PBEsol + Landauer transport run on hcp Ti(0001) interlayer of 4 atomic planes between fcc Cu(111) leads, listed from the bottom up, matched at 4:3:4 surface cells, strained by up to 0.4%, each crystal's close-packed rows turned from the last one's by 30° then 30°, the two leads twinned (remark: the same calculation in r2SCAN missed its lab check on sharp joins of pure metals; an idealized interface) finished: specific resistance = 4.11 fΩ m², mean electron reflection probability = 82.1 %, Landauer conductance per area = 0.1997 ×10¹⁵ S/m²